Computed values

Within HSE06@PBE, BeZn3S4 in R3m, no. 160 is found to have a calculated widest band gap in the vicinity of the Fermi level of 3.801 eV and a calculated gap between the highest occupied and lowest unoccupied levels of 3.801 eV.
The (010) surface of TiPdSi2 in P21/m (3.5 Å film) was studied in PET-OMat-S (machine-learned potential), where its surface energy γ equals 1.27 J m-2.